Calculated properties

Crystal & Space group & System & Functional & Remark & Result \\
\hline
bare tetragonal SrTiO3(001), TiO2-ended & - & ordered monolayer of the carboxylic acid C11H5F17O2 (R-COOH → RCOO* + H*, R = 1H,1H,2H,2H-perfluorodecyl, H* on a surface anion) & BEEF-vdW on rev-vdW-DF2 geometries & not checked against measurements; a small difference, which magnifies errors & grafting energy per additional molecule between grafting densities of 1.65 and 2.20 nm⁻² (negative = favourable) -1.9 eV; grafting energy per additional molecule between grafting densities of 2.20 and 3.30 nm⁻² (negative = favourable) -3.0 eV \\
the reaction CC(O)CHC(CF2)O* → CC(O)CHC(CF)O* + F* on Al/Cu-terminated η2-CuAl(001) (axes b < c < a) & - & - & r²SCAN+rVV10//rev-vdW-DF2 & the same calculation in rev-vdW-DF2 missed its lab check; the surface itself rearranges & forward activation barrier from the adsorbed reactant 0.16 eV \\
vapor-phase conversion of TaI$_5$ and GeH$_3$ into TaI$_4$ and GeH$_3$I by an abstraction mechanism & - & - & ωB97X-D3(BJ) & - & entropy of reaction at 298 K and 1 bar 12.0 J/(mol K); zero-point vibrational energy contribution to the heat of reaction 7.9 kJ/mol \\
rutile (titanium dioxide) & - & (V$_{\mathrm{O}}$–Mg$_{\mathrm{Ti}}$) defect complex, charge +1, spin 1/2, about C1 symmetry, nucleus: O with 3 Ti at 1.92 to 2.10 Å, 2.59 Å from the atom with the most spin & HSE06 & this charge is never the stable one & ¹⁷O A-tensor eigenvalue of smallest magnitude -1.72 MHz; oxygen-17 hyperfine interaction tensor eigenvalue with the middle absolute value -2.30 MHz; ¹⁷O A-tensor eigenvalue of largest magnitude -29.2 MHz; core-polarization contribution to the ¹⁷O isotropic hyperfine coupling constant 7.67 MHz \\
a-GaZnO (Ga:Zn = 1:2) & - & Zn atom (bonded to 4 O; 3.84 Å from the defect) at interstitial H (charge -1; as H on metal; nearest metals Zn at 1.7 Å, Zn at 1.7 Å, Zn at 2.6 Å, Ga at 2.7 Å and Zn at 2.7 Å) & LAK on r²SCAN geometries & such values missed their lab check; a learned potential made the glass; usually not the lowest form at this charge & ⁶⁷Zn C_Q 29.8 MHz \\
fluorinated bixbyite In2O3(111), with 3.4 bridging F per nm² & - & surface In atom (bonded to 5 O, and to Cl of the adsorbate; 1.3 Å below the adsorbate-free surface's top heavy atom) beside reacted SiMe3Cl (split into C3H9FSi (with F from the slab, with no bond to the surface) and Cl (on In)), coverage 0.56 per nm² & PBEsol ΔSCF on r²SCAN+rVV10 geometries & its lab check passed, but had no case like this; other products may be lower & indium 3d5/2 core-electron binding energy shift (ΔCEBE) from the same level in the substrate 0.25 eV \\
diamond cubic silicon & Fd-3m, no. 227 & (Se$_{\mathrm{Si}}$–Ge$_{\mathrm{Si}}$) defect complex, spin state with total moment 1 μB for defect charge +1 and 0 μB for defect charge 0 & r2SCAN & - & ΔQ (+1/0) 0.34 amu^½ Å; maximum atomic displacement between charge states +1 and 0 0.02 Å \\
Al3Sc & Pm-3m & Ca on Sc's site, rich limits set by the pure elements or spontaneous vacancies, ignoring other compounds & optB86b-vdW on r²SCAN geometries & not checked against measurements & dissolution energy of Ca from bulk Ca (Al-rich) -0.74 eV; dissolution energy of Ca from bulk Ca (Sc-rich) 1.18 eV \\